[DFT (r2SCAN)] Ba₄Sr₄Ca₄H₅F₁₉ (P4̄2m), (1 1 1) facet: surface energy = 0.5 J/m2